First-principles data

We ran DFT-LDA on Cs₂TeS₂ (Cmc2₁) and found that its mean electron mass is 0.59 m_e.
When Ag₂MgSnS₃Se (Cm) is calculated with r²SCAN, the mean electron mass is 0.17 m_e.
When AuGaS2 (R-3m) is calculated with GGA-PBEsol, the mean electron mass is 0.25 m_e.
We ran r²SCAN on SrLaAgSe₃ (Cmcm) and found that its mean electron mass is 0.94 m_e.
We ran GGA-PBEsol on ordered Sc₀.₅In₀.₅N (C2/m) and found that its mean electron mass is 0.44 m_e.
When RbKBaSnI₆ (R3) is calculated with SG4, the mean electron mass is 0.81 m_e.
We ran MS1 on Ag₂SiS₃ (Cmc2₁) and found that its mean electron mass is 0.25 m_e.
We ran WC on RbKPb2S3 (Cm) and found that its mean electron mass is 0.77 m_e.